Simulation summary

* amorphous phase of In-Ga-Zn-O with 3:1:1 cation stoichiometry, hydroxyl's O at interstitial H (charge +1): LAK ΔSCF on r2SCAN geometries (remark: a learned potential made the glass; without the cell's charged background, about 0.2 eV higher per unit of positive charge; some sites aren't minima in HSE06; some sites include a lasting rearrangement of the glass) O 1s BE shift vs. the defect-free film's O mean (average of 32 sites) 1.65 eV, ΔBE(O 1s) relative to the O mean in the defect-free film (min of 32 sites) 0.75 eV, maximum ΔEB(O 1s) over 32 sites, referenced to the mean for O in the defect-free film 2.19 eV, O 1s core-level binding energy shift relative to the O average in the defect-free film, averaged over the 5 sites bonded to 2 In and 1 Zn 1.67 eV, O 1s core-level shift (CLS) averaged over the 13 sites with 3 In as bonded neighbours and referenced to the mean O binding energy in the defect-free film 1.75 eV
* SiO2 on Si0.75Ge0.25(110) strained to Si, O atom (bonded to 2 Si at 1.62 to 1.64 Å with an angle of 127°; 2.3 Å from the defect's centre; 2.3 Å into the amorphous SiO2 from the interface) at an O vacancy (charge 0; 0.6 Å into the amorphous SiO2 from the interface) in a stack: HSE06 ΔSCF (remark: atoms' shifts narrowly missed their lab check; one small model of the interface) O 1s BE shift vs. the same atom without the defect -0.19 eV
* zircon-type hafnium silicate, pair made of the H interstitial and an O vacancy (H_i–V_O), charge -1, atom: O with 1 Si at 1.62 Å and 2 Hf at 2.24 to 2.32 Å, 4.1 Å from the defect: r2SCAN ΔSCF (remark: such values missed their lab check) O 1s core-electron binding energy shift (ΔCEBE) relative to the pristine lattice -0.77 eV, initial-state term of ΔEB(O 1s) (defective minus perfect crystal) -0.68 eV, final-state term of the O 1s CLS (referenced to the defect-free bulk) -0.09 eV
* a-Ga-Zn-O (cation ratio Ga:Zn = 1:1), O atom (neighbours Ga at 1.80 Å (which has 4 O), Ga at 1.84 Å (4 O), Zn at 2.30 Å (3 O); 3.47 Å from the defect) at an O vacancy holding one H (charge -1; as H on metal; the missing O was bonded to 1 Ga and 3 Zn; nearest metals Zn at 1.7 Å, Ga at 1.7 Å, Zn at 1.8 Å, Zn at 2.1 Å and Zn at 3.7 Å): HSE06 ΔSCF on r2SCAN geometries (remark: not checked against measurements; a learned potential made the glass; it may ionize in a larger cell; metals trap two of the electrons; without the cell's charged background, about 0.2 eV higher per unit of positive charge) O 1s BE shift vs. mean O BE of the defect-free film -0.39 eV